DFT results

We ran DD-r2SCAN on the vacancy–nitrogen complex (Vac<sub>Al</sub>–N<sub>O</sub>) in rhombohedral LaAlO<sub>3</sub> (space group R-3c) (lowest-energy structure taken separately for each charge) (remark: rough, as the host's stress is far from linear; the pair may not be bound; not checked against measurements) and found that its pressure coefficient of the transition level's height above the valence band (+1/-3) is 9 meV/GPa and its pressure coefficient of the transition level's depth below the conduction band (+1/-3) is -18 meV/GPa.